Calculated properties

At the r²SCAN level, the zirconium hydride Zr4H15 (I-43d, no. 220) shows a magnetization M of 0.00 μB/atom.